[DFT (PBEsol)] Sc2Au3Ag (P4mm), (110) surface, 7.4 Å film: E_vac − EF = 4.21 eV
[hybrid DFT (HSE06)] BaIrGaO6 (P312), (11-20) surface, 10.4 Å film (remark: doubtful: it includes the strain energy of another functional's geometry): surface energy per unit area = 0.50 J/m^2
[r2SCAN+SOC] RhSn2 (I4/mcm): electronic density of states near the Fermi level (within about 0.4 eV) = 0.353 states/eV per atom
[DFT (r2SCAN)] (100) PtGaSi surface (P4/nmm), 10.3 Å thick film: E_vac − EF = 4.77 eV
[optB88-vdW] CaMg2Cu4, (100) film, about 8 Å thick (on the ordered crystal's own axes): E_vac − EF = 3.64 eV
[hybrid DFT (HSE06)] Ta4B3Sn (P63/mmc), neutral B vacancy (site 2 of 2), 48-atom cell: electronic density of states near the Fermi level (within about 0.4 eV) = 0.234 states/eV per atom
[DFT (r2SCAN)] (100) Ba2HfS2Se2 surface (I4/mmm), 9.8 Å thick film: VBM depth below vacuum = 4.65 eV
[optPBE-vdW] (311) Mn3Ge surface (Pm-3m), 6.5 Å thick film (remark: doubtful): E_vac − EF = 4.40 eV